Calculated properties

Compound, Symmetry, Case, Method, Remark, Result
nitrided SiO2 on the polar faces of 4H-SiC, -, Si atom (bonded to 3 O at 1.65 to 1.69 Å and 1 Si at 2.56 Å; 1.4 Å from the defect's centre; 5.6 Å into the amorphous SiO2 from the interface at the Si face (0001) of 4H-SiC) at an O vacancy (charge 0; 5.4 Å into the amorphous SiO2 from the interface at the C face (000-1) of 4H-SiC) in a stack, PBEsol ΔSCF on HSE06 geometries, atoms' shifts narrowly missed their lab check; one small model of the interface; the frozen core made Si's shifts 12% too large in test molecules; includes this model's interface dipole, core-level Si 2p binding-energy shift (relative to the mean line inside the 4H-SiC without the defect) 2.38 eV; initial-state part of the Si 2p shift (relative to the mean line inside the 4H-SiC without the defect) 1.48 eV; final-state (screening) part of the Si 2p shift (relative to the mean line inside the 4H-SiC without the defect) 0.90 eV
ZrO2/SiO2 on Si(001), -, Si atom (bonded to 2 O at 1.63 to 1.64 Å and 2 Si at 2.32 to 2.37 Å; 4.4 Å from the defect's centre; 0.5 Å into the Si from the Si/SiO2 interface at the channel's upper face) at interstitial H (charge +1; 1.0 Å into the amorphous SiO2 from the Si/SiO2 interface at the channel's upper face) in a stack, r²SCAN ΔSCF on HSE06 geometries, atoms' shifts narrowly missed their lab check; one small model of the interface; the frozen core made Si's shifts 12% too large in test molecules, core-level Si 2p binding-energy shift (relative to the mean line inside the Si without the defect) 1.96 eV
amorphous SiO2 on amorphous InGaZnO4 (model 2), -, Si atom (bonded to 1 F at 1.58 Å and 3 O at 1.62 to 1.64 Å; bonded to the added F; 0.9 Å into the amorphous SiO2 from the interface) at an O vacancy with added 2 F (charge 0; at the interface) in a stack, HSE06 ΔSCF, atoms' shifts narrowly missed their lab check; one small model of the interface; the frozen core made Si's shifts 12% too large in test molecules, core-level Si 2p binding-energy shift (relative to the same atom without the defect) 0.62 eV
HfO2/SiO2 on a (001)-oriented silicon substrate, -, Si atom (bonded to 4 O at 1.61 to 1.63 Å; 3.0 Å from the defect's centre; 1.1 Å into the amorphous SiO2 from the SiO2/HfO2 interface nearest the channel's upper face) at an O vacancy (charge 0; 0.9 Å into the amorphous SiO2 from the SiO2/HfO2 interface nearest the channel's upper face) in a stack, r²SCAN ΔSCF on HSE06 geometries, atoms' shifts narrowly missed their lab check; one small model of the interface; includes a wider rearrangement of the stack; its carriers may lie in a trap of the stack's own; atoms move off their sites; a lower structure may be missing; the frozen core made Si's shifts 12% too large in test molecules; includes this model's interface dipole; not converged with the cell's size, core-level Si 2p binding-energy shift (relative to the mean line inside the Si without the defect) 3.76 eV
monoclinic HfO2(001) film on an amorphous SiO2 substrate, -, Si atom (bonded to 3 O at 1.62 to 1.64 Å and 1 Si at 2.42 Å; 1.4 Å from the defect's centre; 6.1 Å into the amorphous SiO2 from the interface) at an O vacancy (charge 0; 6.2 Å into the amorphous SiO2 from the interface) in a stack, HSE06 ΔSCF, atoms' shifts narrowly missed their lab check; one small model of the interface; the frozen core made Si's shifts 12% too large in test molecules, core-level Si 2p binding-energy shift (relative to the same atom without the defect) -0.69 eV
Si3N4 on Si(001), -, Si atom (bonded to 1 H at 1.43 Å and 3 N at 1.71 to 1.76 Å; bonded to the added H; 3.6 Å into the amorphous Si3N4 from the interface) at interstitial H (charge -1; 4.6 Å into the amorphous Si3N4 from the interface) in a stack, r²SCAN ΔSCF on HSE06 geometries, atoms' shifts narrowly missed their lab check; one small model of the interface; the frozen core made Si's shifts 12% too large in test molecules; includes this model's interface dipole, core-level Si 2p binding-energy shift (relative to the mean line inside the Si without the defect) 1.20 eV
Si4O5N2/Si(001) stack, -, "Si atom (bonded to 1 H at 1.47 Å, 2 O at 1.65 to 1.67 Å and 1 N at 1.78 Å; bonded to the added H; 2.5 Å into the amorphous Si4O5N2 from the interface) at an O vacancy with added H (charge -1; 2.1 Å into the amorphous Si4O5N2 from the interface) in a stack", HSE06 ΔSCF, atoms' shifts narrowly missed their lab check; one small model of the interface; the frozen core made Si's shifts 12% too large in test molecules, core-level Si 2p binding-energy shift (relative to the same atom without the defect) -0.88 eV
SiO2/Si(110) stack, -, Si atom (bonded to 3 Si at 2.35 to 2.42 Å; 3.5 Å from the defect's centre; 6.8 Å into the Si from the other interface) at a Si vacancy (charge -2; 8.6 Å into the Si from the interface) in a stack, HSE06 ΔSCF, atoms' shifts narrowly missed their lab check; one small model of the interface; the frozen core made Si's shifts 12% too large in test molecules, core-level Si 2p binding-energy shift (relative to the same atom without the defect) -1.09 eV
wurtzite OZn, "P63mc, no. 186", "silver-silicon pair (AgZn–SiZn), charge +1, atom: Si with 4 O at 1.63 to 1.67 Å, part of the defect", HSE06 ΔSCF on r²SCAN geometries, such values missed their lab check; the frozen core may make Si's shifts 10 to 20% too large, core-level Si 2p binding-energy shift (relative to Si on Zn's site at charge +2) -0.50 eV
Si2N2O/Si(001) stack, -, "Si atom (bonded to 1 O at 1.67 Å, 2 N at 1.73 to 1.77 Å and 1 Si at 2.36 Å; 1.3 Å from the defect's centre; 1.1 Å into the amorphous Si2N2O from the interface) at an O vacancy (charge 0; 0.5 Å into the amorphous Si2N2O from the interface) in a stack", HSE06 ΔSCF, atoms' shifts narrowly missed their lab check; one small model of the interface; the frozen core made Si's shifts 12% too large in test molecules, core-level Si 2p binding-energy shift (relative to the same atom without the defect) -0.57 eV
baddeleyite-type HfO2, -, "silicon-silicon pair (SiHf–SiHf), charge -2, atom: Si with 3 O at 1.76 to 1.81 Å, part of the defect", r²SCAN ΔSCF, such values missed their lab check; the frozen core may make Si's shifts 10 to 20% too large, core-level Si 2p binding-energy shift (relative to Si on Hf's site at charge 0) -3.15 eV; initial-state part of the Si 2p shift (relative to Si on Hf's site at charge 0) -2.82 eV; final-state (screening) part of the Si 2p shift (relative to Si on Hf's site at charge 0) -0.33 eV
SiO2 on the (001) surface of Si0.75Ge0.25 constrained in plane to the silicon lattice, -, Si atom (bonded to 3 O at 1.63 to 1.66 Å and 1 Si at 2.56 Å; 1.4 Å from the defect's centre; 3.2 Å into the amorphous SiO2 from the interface) at an O vacancy (charge 0; 2.2 Å into the amorphous SiO2 from the interface) in a stack, HSE06 ΔSCF, atoms' shifts narrowly missed their lab check; one small model of the interface; the alloy is an ordered stand-in; the frozen core made Si's shifts 12% too large in test molecules; includes this model's interface dipole, core-level Si 2p binding-energy shift (relative to the mean line inside the Si0.75Ge0.25 without the defect) 3.72 eV